DFT results

Within r2SCAN meta-GGA, Sr2MgZn6 (P-3m1) is found to have a reflectance at 450 nm of 68 %, a reflectance at 550 nm of 74 %, a reflectance at 633 nm of 78 % and a reflectance at 650 nm of 78 %.